Simulation summary

[GGA-PBEsol] tetragonal Re6SiGeC2 [P4/mmm]: electronic DOS in a window of about ±0.2 eV centered on the Fermi energy = 0.980 states/eV per atom